Calculated properties

Crystal & Space group & System & Method & Remark & Result \\
\hline
CaMg$_2$N$_2$(10-11) (P-3m1) covered by La$_2$O$_2$S(0001) (P-3m1), coincidence cell 4 & - & - & r2SCAN+rVV10 & - & work of separation 1.01 J/m²; shortest distance across 1.97 Å; interface dipole -0.0217 eV \\
In$_2$Ge$_2$O$_7$(010) (C2/m) with a CaMoO$_4$(101) (I4$_1$/a) overlayer & - & - & r2SCAN+rVV10 with HSE06 band edges & - & valence offset (film less substrate) 0.179 eV; conduction offset (film less substrate) 1.12 eV \\
Immm V3B4(112) on P63mc CdSe(10-10) & - & - & r2SCAN+rVV10 & this method failed a lab check: work of separation & work of separation 1.29 J/m² \\
MnTi$_3$N$_4$ & Pm-3m & partner: MgO(001) & r2SCAN & - & work of adhesion to MgO(001) by r2SCAN 1.98 J/m²; wetting ratio with MgO(001) by r2SCAN 0.78 \\